{"compound": "amorphous InGaZnO4 (cooled at 3 K/ps)", "system": "In atom (with a share of the trapped electrons; neighbours O at 2.13, 2.21, 2.24, 2.27 and 2.47 Å; nearest metal In at 2.84 Å; 5.51 Å from the defect) at an O vacancy holding one H (charge -1; as H on metal; the missing O was bonded to 1 In, 1 Ga and 2 Zn; nearest metals Zn at 1.6 Å, Zn at 1.9 Å, Ga at 2.2 Å, In at 2.6 Å and Ga at 3.0 Å)", "method": "HSE06 on r²SCAN geometries", "remark": "such values missed their lab check, which had only other elements; a learned potential made the glass; metals trap two of the electrons, and in HSE06 such forms are almost never as stable as charge +1; the sign means little, as η is near 1", "¹¹⁵In quadrupole coupling C_Q (eQV_zz/h) [MHz]": 259, "electric field gradient asymmetry parameter": 0.90}